Q: What does r2SCAN+rVV10 give for the reaction [C4H9S]* + AlEt3 → Et* + [C4H9S]AlEt2 (AlEt3 = triethylaluminium) at a full inhibitor layer of butanethiol (bound by BuSH → C4H9S* + ½ H2; 5.9 per nm²), less one molecule per cell, on Mo (110), bare (lateral cell area: 1.54 nm²) (remark: not checked against measurements; the separated products may be too high)?
A: The E(separated products) − E(separated reactants) is 1.35 eV.